According to HSE06-D3(BJ)//r2SCAN+rVV10, the reaction O-H* + SiH2(NEt2)2 → O-SiH2(NEt2)* + HNEt2 (first ligand exchange) on α-cristobalite SiO2(101) surface with a single-silanol density of 4.9 nm⁻² (1.63 nm² cell) (remark: r2SCAN+rVV10 missed its lab check on barriers) has an activation barrier relative to the adsorbed state of 0.36 eV, a transition-state energy relative to the separated reactants of -0.71 eV, a backward barrier from the adsorbed products of 0.76 eV and an overall reaction barrier, maximum energy rise from any state to a subsequent state, including product desorption of 0.42 eV. At the CCSD(T)//ωB97X-D3(BJ) level, the ionizing collision of an electron with a free PbCl molecule yielding Pb + Cl⁺ + 2e (remark: not checked against measurements; an atom's spin-orbit lowering may be too small) shows a thermochemical threshold at 0 K of 16.13 eV. At the r²SCAN level, polar orthorhombic (Pca21) HfO2 with Mg on 3.12% of the cation sites and compensating vacancies on 1.56% of the O sites ((001) film at -1% biaxial strain, one quasi-random Hf31MgO63 cell, uniform polarization reversal with oxygen crossing the cation planes, through Pbcm) (remark: not checked against measurements) shows an energy barrier to polarisation reversal, ΔEb of 169.3 meV per formula unit, an energy of the switched state relative to the initial state, with the dopant sites unchanged of -0.1 meV per formula unit and a Ps = ΔP/2 along the c axis of 67.1 μC/cm2. According to r2SCAN+rVV10 on rev-vdW-DF2 geometries, an ordered monolayer of the thiol C12H23F3S (R-SH → RS* + ½ H2, R = 12,12,12-trifluorododecyl) on bare Cu(100) surface (remark: not checked against measurements; without the metal adatoms that real thiolates bind; a small difference, which magnifies errors) has a ΔE per added molecule (3.16 → 3.94 molecules/nm², ΔE < 0 favorable) of -3.0 eV and a ΔE per added molecule (3.94 → 4.51 molecules/nm², ΔE < 0 favorable) of -2.1 eV. According to RPBE, Co solute at the Ru(0001)∥bcc-Ta(110) CSL interface (one solute atom per 0.76 nm², matched at 6:5 surface cells, rotated by 19.5°, Ta strained by 0.2% and -1.8%) (remark: the same calculation in r2SCAN missed its lab check; an idealized interface, with no sites tried inside the Ta; the conductor would break within itself first) has a Δ(2γ_int) per solute atom in the Rice-Wang model, solute on the Ta fracture surface (negative = embrittling) of -0.11 eV. At the ωB97M-V//ωB97X-D3(BJ) level, the gas-phase dissociation HfCl3(SMe) → HfCl2(SMe) + Cl (remark: not checked against measurements) shows a bond strength (BDE, 0 K) of 5.33 eV. At the harmonic transition-state theory on r2SCAN+rVV10//rev-vdW-DF2 level, the reaction Ru(C2H5)Cp(CO)2* → RuCp(CO)2* + C2H5* on Ru(0001) precovered with 7.5 H per nm² (1.59 nm² cell) (remark: the same calculation in rev-vdW-DF2 missed its lab check on clean surfaces' barriers; may be too fast, as any rise to the separated fragments isn't counted) shows a log10 of the rate constant of the forward reaction in s⁻¹ at 200 °C of 7.7, a log10 of the rate constant of the forward reaction in s⁻¹ at 300 °C of 8.6, a log10 of the rate constant of the forward reaction in s⁻¹ at 400 °C of 9.3 and a common logarithm of the reaction probability per surface collision from the gas phase at 300 °C, layer blocking not included of 0.0. At the r²SCAN level, Zr at the Σ11 (332)[1-10] STGB in bcc Mo (one solute atom per 0.93 nm²) (remark: only its sign was checked against measurements) shows a solute-induced change in the work of separation per solute atom in the Rice-Wang model, solute staying where cleavage leaves it (negative = embrittling) of -0.03 eV and a work of separation with solute minus that without, per area (solute not moved to another surface site after cleavage) of -0.01 J/m^2. At the r2SCAN+rVV10 level, one tungsten atom on an unsupported 1T-HfSe2 monolayer with two selenium vacancies, one on each side, at the closest possible distance (where it lands, in a periodic sheet of 46 atoms) shows a HOMO energy relative to the vacuum level on the atom's side of -5.16 eV and a bottom empty electronic level, measured from the vacuum level on the side where the atom sits of -4.72 eV. According to rev-vdW-DF2, the band of the antisymmetric Hf-O stretch of O bonded to three Hf (mixed with the antisymmetric Hf-O stretch of O bonded to two Hf; one mode per cell) at the reacting site after the step O-H* + O-HfCl3* → (O)2HfCl2* + HCl (earlier: HfCl4 binds at O-H and loses Cl as HCl) on hydroxylated m-HfO2(-111) with 2.3 terminal and 2.3 bridging OH groups per nm² (1.3 nm² cell) (remark: such values missed their lab check in r2SCAN+rVV10; the product may have lower forms; less sure, as it couples to atoms that were held) has a band position (harmonic approximation) of 693 cm⁻¹. At the TASK on r2SCAN+rVV10 geometries level, a shorted capacitor of wurtzite AlN (0001) between Ti(0001) electrodes (8 cation planes thick, hcp Ti strained to fit the film, single domain) (remark: the same calculation in r2SCAN+rVV10 missed its lab check; the electrode is strained by up to 5.9%; an interface reacted; includes any change in the interface's bonding) shows a ΔΦB for electrons (P away from electrode − P toward electrode) of -1.31 eV. At the HSE level, L10 ZnPt [P4/mmm, no. 123] (r2SCAN structure) shows a product of bulk resistivity and electron mean free path for current along a, with constant mean free path of 13.4 ×10⁻¹⁶ Ω m², a (ρ₀λ)_c, constant mean free path of 7.83 ×10⁻¹⁶ Ω m² and a ρ×λ figure of merit (constant mean free path, from the isotropic average of the conductivity tensor) of 10.8 ×10⁻¹⁶ Ω m². At the rev-vdW-DF2 level, CH3C(CH3)NC(CH3)N on Co/Si-terminated CoSi(100) (remark: this method missed its lab check) shows a formation energy relative to CH4(g), NH3(g) and H2(g) of 4.18 eV. According to ωB97M(2)//PBE0-D3(BJ), the gas-phase reaction BMe2(OSiH3) → BMe(OSiH3) + Me (remark: not checked against measurements) has a BDE_298 of 432.6 kJ mol⁻¹. At the ωB97M-V//r2SCAN+rVV10 level, the reaction O-SiH3* + H2O → O-SiH2(OH)* + H2 (co-reactant's ligand exchange; following O-H* + SiH3(NiPr2) → O-SiH3* + HNiPr2; the grafted Si is bonded to one O of the surface) on amorphous InGaZnO4 with 6.9 OH per nm² (1.16 nm² cell) (remark: r2SCAN+rVV10 missed its lab check on barriers; a higher saddle may lie on the way; one patch of a glass that a learned potential made; the barrier may be largely the molecule's release from another site) shows an activation barrier relative to the adsorbed state of 1.59 eV, a transition-state energy relative to the separated reactants of 0.58 eV and a backward barrier from the adsorbed products of 1.86 eV. According to ωB97M-V//r2SCAN+rVV10, the reaction Ti(acac)* + F* + Hacac(g) → Ti(acac)2* + HF(g) at a top Ti atom (originally bonded to 4 O and 2 F) on fluorinated anatase TiO2(101), with 10.3 F per nm² (1.16 nm² cell) (remark: not checked against measurements; crowded by its periodic images) has a ΔE of ligand uptake of 0.22 eV. According to HSE06 + one-dimensional multiphonon theory, a nitrogen–gallium divacancy (V_N–V_Ga) in GaN (net spin 1 μB at charge +1 and 0 μB at charge 0) (remark: the carrier changes its orbital on the way; from an extrapolated curve; depends on where the coupling is taken; such values missed their lab check badly, and real capture can be far faster) has a σp (direct multiphonon, 300 K, q = 0) of 1.9e-16 cm², a σp (direct multiphonon, 150 K, q = 0) of 1.3e-16 cm², a σp (direct multiphonon, 450 K, q = 0) of 3.3e-16 cm², a hole trapping coefficient at 300 K via direct multiphonon emission, trap charge state 0 prior to capture of 1.9e-09 cm³/s and an Ea(σp) near 300 K, q = 0 before capture of 0.03 eV. According to rev-vdW-DF2, the reaction CH3C(CH2)NH2* → CH2C(CH2)NH2* + H* on Al-terminated θ-CuAl2(001) has a breaking C-H bond distance at the TS of 1.58 Å, a magnitude of the TS imaginary frequency with the slab atoms held fixed of 713 cm⁻¹, a net QTAIM charge on the adsorbate in the transition state of -1.05 e and a zero-point energy correction to the forward activation energy of -0.17 eV. According to transition-state theory on ωB97M-V//PBE0-D3(BJ), the gas-phase reaction WO2F2 + SiH4 → WO2HF + SiH3F (remark: not checked against measurements) has a log10 of the effective first-order rate constant in s⁻¹ for 100 Pa of coreactant at 200 °C of -4.3, a log10 of the effective first-order rate constant in s⁻¹ for 100 Pa of coreactant at 300 °C of -3.1 and a log10 of the effective first-order rate constant in s⁻¹ for 100 Pa of coreactant at 400 °C of -2.2. According to r2SCAN+rVV10, a surface O atom (bonded to H and 2 Al, and to Sn of the adsorbate; donating 2 H bonds to O; 0.1 Å above the adsorbate-free surface's top heavy atom) beside intact adsorbed Sn(OMe)4 on hydroxylated α-Al2O3(0001) surface with 15.3 bridging OH groups per nm² (coverage 0.73 per nm²) has a d(O–H) of 0.99 Å, a shortest O-Al bond distance of 1.93 Å, a distance from O to its farthest bonded Al neighbor of 2.23 Å, a bond length between surface O and adsorbate Sn of 2.08 Å and a shortest donated H···O hydrogen-bond length of 1.93 Å. According to r2SCAN-D4//ωB97X-D3(BJ), the gas-phase dissociative ionization e⁻ + TiCpH2 → TiCpH + H⁺ + 2 e⁻ (remark: not checked against measurements) has a thermochemical threshold at 0 K of 16.05 eV. According to B2GP-PLYP-D3(BJ)//ωB97X-D3(BJ), the gas-phase dissociative ionization e⁻ + AcOEt → OEt⁺ (rearranged) + CH3CO + 2 e⁻ (parent molecule: ethyl acetate) (remark: this method's mean absolute error is over its lab check's limit) has a thermochemical threshold at 0 K of 10.44 eV. According to DD-RSH-CAM, a carbon-for-germanium substitution in Ge4Se3S [P-1, no. 2] (an ordered alloy, on the 2i site with 3 Se neighbours at a mean 2.55 Å) has a lowest charge state that is stable of 0.00 e. According to r2SCAN+rVV10, a C atom (bonded to 2 H, N and C) of gaseous N,N-dimethylpropylamine (NMe2Pr) (isolated molecule) has a shortest C-H bond distance of 1.09 Å, a distance from C to its farthest bonded H neighbor of 1.11 Å, a d(C–N) of 1.46 Å and a bond length d(C-C) of 1.52 Å. At the scalar-relativistic ωB97M-V level, an isolated neutral Se–Zr atom pair (lowest electronic state found, relative to the separate atoms) (remark: not checked against measurements) shows an interatomic potential at 0.7 Å of 652.2 eV, an interatomic potential at 0.8 Å of 400.6 eV, an interatomic potential at 0.9 Å of 257.8 eV, an interatomic potential at 1 Å of 169.3 eV, an interatomic potential at 1.1 Å of 112.0 eV and an interatomic potential at 1.2 Å of 73.89 eV. At the B2GP-PLYP-D3(BJ)//ωB97X-D3(BJ) level, the gas-phase DEA channel CH3CHF2 + e⁻ → CHF2CH2⁻ (as loosely bound fragments) + H (parent molecule: 1,1-difluoroethane) (remark: not checked against measurements) shows a thermochemical threshold at 0 K of 2.45 eV. According to transition-state theory on rev-vdW-DF2//r2SCAN+rVV10, Mo(CO)6 adsorbed on a full inhibitor layer of ethanethiol (bound by EtSH → C2H5S* + ½ H2; 6.1 per nm²) on bare W(110) (1.48 nm² cell, gas at 10 Pa) (remark: not checked against measurements; with estimated vibrations) has a log10 of the equilibrium site occupancy (fraction of sites) by the intact molecule at 250 °C, neglecting reactions of -10.9. At the CCSD(T)//ωB97X-D3(BJ) level, the gas-phase dissociative electron attachment e⁻ + SiMe(OEt)2 → SiMe(OEt)⁻ + OEt (remark: not checked against measurements; a structure keeps a stray imaginary mode) shows a thermochemical threshold at 0 K of 3.26 eV. According to PBE0-D3(BJ)//ωB97X-D3(BJ), the gas-phase dissociative ionization e⁻ + RuCpH(CO) → RuCp(CO)⁺ + H + 2 e⁻ (remark: not checked against measurements) has a thermochemical threshold at 0 K of 9.39 eV. According to PBEsol on rescaled r2SCAN geometries, a free-standing 1.88 nm thick (110) film of Nb [Im-3m] (8 atomic layers, 300 K, current along [001]) (remark: not checked against measurements) has a Sharvin conductance per width GSh/W at a Fermi-level offset of -0.2 eV of 46.0 G₀/nm, a Sharvin conductance per width GSh/W at a Fermi-level offset of -0.1 eV of 42.5 G₀/nm, a Sharvin conductance per width GSh/W at a Fermi-level offset of +0.1 eV of 39.1 G₀/nm and a Sharvin conductance per width GSh/W at a Fermi-level offset of +0.2 eV of 36.6 G₀/nm. At the PBEsol on r2SCAN+rVV10 geometries level, a Pca2_1 Hf0.5Zr0.5O2 (001) slab in vacuum (8 cation layers) (polar axis c, Hf and Zr in alternate planes, with 2 H2O taken up on each face and 1 × (H⁺ taken off on the positive face and H⁺ added on the negative face) per 26 Å² cell) (remark: not checked against measurements; rough, as the bare film leaves this phase) shows a H2O uptake energy per cell with respect to the clean slab (negative values favor uptake) of -6.343 eV. At the PBE0-D3(BJ)//ωB97X-D3(BJ) level, gaseous Pd(CO)4 (name: tetracarbonylpalladium) (remark: not checked against measurements) shows a vertical ionization energy of 8.98 eV, an adiabatic ionization energy (AIE) of 8.17 eV, an electron affinity (adiabatic, anion in loosely held pieces) of 0.62 eV and a vertical photodetachment energy of the anion (loosely associated fragments) of 1.17 eV.